Simulation summary

crystal; case; functional; remark; result
aqueous oxidation of the Si-H bond of Si-H on the dimer of a nine-atom cage cut from Si(100) and capped with H (a cluster model of silicon) by peracetic acid with HF; 3 further explicit waters, etchant at 1 mol/L, its parts already together, one-step oxidation; ωB97M-V/SMD//B3LYP-D4; this method missed its lab check; "Gibbs free energy of the reactant complex relative to the separated reactants at 25 °C 20.4 kJ mol⁻¹; transition-state free energy at 25 °C referenced to infinitely separated reactants (Si–O and H–O bonds formed, Si–H and O–O bonds broken, 4 H transferred) 133.4 kJ mol⁻¹; Gibbs free energy of the product complex relative to the separated reactants at 25 °C -385.8 kJ mol⁻¹"
Zr-N cleavage by F⁻(aq) in ZrF3-NH2 (oxidized Zr nitride surface, cluster model); 3 further explicit waters, etchant at 1 mol/L, a path on which the metal first binds the new group; DLPNO-CCSD(T)/CBS//B3LYP-D4 plus ωB97M-V/SMD solvation; "this method missed its lab check; includes the metal's uptake of water; the metal may hold too few waters"; "Gibbs free energy of the reactant complex relative to the separated reactants at 25 °C -130.5 kJ mol⁻¹; relative Gibbs energy of TS1 (Zr-F formation, 25 °C, separated reactants taken as zero) -103.7 kJ mol⁻¹; Gibbs free energy of the intermediate (bond intact, new non-water ligand on the metal) relative to the separated reactants at 25 °C -177.4 kJ mol⁻¹; free energy of the second transition state (Zr–N bond breaking) relative to the isolated reactants at 25 °C -126.2 kJ mol⁻¹; Gibbs free energy of the product complex relative to the separated reactants at 25 °C -163.3 kJ mol⁻¹"
scission of the In-O bond of In(OH)2(H2O)-OZn(OH)(H2O)2 by HF2⁻ in aqueous medium, with In(OH)2(H2O)-OZn(OH)(H2O)2 a cluster model of an oxide of In, Ga, Zn or Sn such as IGZO or ITO; 3 further explicit waters, etchant at 1 mol/L, a path on which the metal first binds the new group; r2SCAN-D4/SMD//B3LYP-D4; "this method missed its lab check; includes the metal's uptake of water; the metal may hold too few waters; forms with a further bridge, which can be much lower, were left out"; "Gibbs free energy of the reactant complex relative to the separated reactants at 25 °C -38.3 kJ mol⁻¹; G_rel of the 3rd TS (2 H transfers, T = 25 °C, separated reactants as reference) -47.0 kJ mol⁻¹"
the aqueous cleavage of the W-O bond of WO2(OH)-OWO2OH (a cluster model of WO3) by H3PO4; no further explicit waters, etchant at 1 mol/L, a path on which the metal first binds the new group; r2SCAN-D4/SMD//B3LYP-D4; "this method missed its lab check; includes the metal's uptake of water; the metal may hold too few waters; forms with a further bridge, which can be much lower, were left out"; "Gibbs free energy of the reactant complex relative to the separated reactants at 25 °C -14.6 kJ mol⁻¹; relative Gibbs energy of TS1 (W-O formation, 25 °C, separated reactants taken as zero) -5.6 kJ mol⁻¹; free energy of intermediate 1 (bond not yet cleaved, new ligand other than water bound to the metal) at 25 °C with respect to the separated reactants -23.3 kJ mol⁻¹; Gibbs free energy of TS2 (W–O bond formation) relative to the separated reactants at 25 °C -7.6 kJ mol⁻¹; second-intermediate free energy referenced to the free reactants (bond not yet broken, entering group other than water bonded to the metal, 25 °C) -19.0 kJ mol⁻¹; Gibbs free energy of the product complex relative to the separated reactants at 25 °C 6.8 kJ mol⁻¹"
the aqueous cleavage of the Ge-O bond of Ge(OH)3-OGe(OH)3 (a cluster model of GeO2) by OH⁻; 6 further explicit waters, etchant at 1 mol/L, associative path; LC-ωPBE-D3(BJ)/SMD//B3LYP-D4; this method missed its lab check; "Gibbs free energy of the reactant complex relative to the separated reactants at 25 °C -16.9 kJ mol⁻¹; Gibbs energy of activation for TS1 measured from the separated reactants (Ge-O formation and H transfer, 25 °C) -11.2 kJ mol⁻¹; G(adduct intermediate) − G(separated reactants) at 25 °C -21.7 kJ mol⁻¹; free energy of the second transition state (Ge–O bond breaking) relative to the isolated reactants at 25 °C -2.4 kJ mol⁻¹; Gibbs free energy of the product complex relative to the separated reactants at 25 °C -18.7 kJ mol⁻¹"
the aqueous cleavage of the Ge-Si bond of GeH2F-SiH3 (a cluster model of SiGe) by F⁻; 3 further explicit waters, etchant at 1 mol/L, direct path with no adduct; ωB97M-V/C-PCM//B3LYP-D4; this method missed its lab check; "Gibbs free energy of the reactant complex relative to the separated reactants at 25 °C 46.4 kJ mol⁻¹; Gibbs energy of the first transition state relative to the separated reactants (Ge-F forms, Ge-O forms and Ge-Si breaks, 25 °C) 134.1 kJ/mol; ΔG of the intermediate vs. separated reactants (bond broken, new group bound to the center, 25 °C) 125.3 kJ mol⁻¹; free energy of the hydrogen-transfer transition state TS2 with respect to the isolated reactants at 25 °C 125.3 kJ mol⁻¹; Gibbs free energy of the product complex relative to the separated reactants at 25 °C -18.2 kJ mol⁻¹"
In–N bond scission in In(OH)2(H2O)-NH2, a molecular model of InN, via acidic hydrolysis with H3O⁺ in water; 3 further explicit waters, etchant at 1 mol/L, hydrolysis; LC-ωPBE-D3(BJ)/SMD//B3LYP-D4; "this method missed its lab check; includes the metal's uptake of water; the metal may hold too few waters"; Gibbs free energy of the reactant complex relative to the separated reactants at 25 °C -39.4 kJ mol⁻¹
aqueous Si(OH)2F-OSi(OH)3 + H3PO4 reaction (Si–O cleavage, SiO2 cluster model); 2 further explicit waters, etchant at 1 mol/L, associative path; LC-ωPBE-D3(BJ)/SMD//B3LYP-D4; this method missed its lab check; "Gibbs free energy of the reactant complex relative to the separated reactants at 25 °C -2.9 kJ mol⁻¹; relative Gibbs energy of TS1 (Si-O formation, 25 °C, separated reactants taken as zero) 29.8 kJ mol⁻¹; G(adduct intermediate) − G(separated reactants) at 25 °C 22.0 kJ mol⁻¹; free energy of the second transition state (Si–O bond breaking and hydrogen transfer) with respect to the isolated reactants at 25 °C 44.7 kJ mol⁻¹; Gibbs free energy of the product complex relative to the separated reactants at 25 °C 19.1 kJ mol⁻¹"